- orthorhombic antimony selenide (Sb2Se3) in Pnma, ε_biax = +2.25% in the (100) plane, all other strains zero: PBE+D3(BJ) m_e* 0.33 mₑ [experiment: unstrained Sb2Se3 (Pnma): electron mass = 2.2 m_e]
- trigonal ordered W0.25Mo0.75SSe in P3m1, shear strain of +5.4% between the [11-20] and [1-100] directions: rev-vdW-DF2 (remark: doubtful: the gap is so narrow that the bands may be inverted) m_e* 0.65 mₑ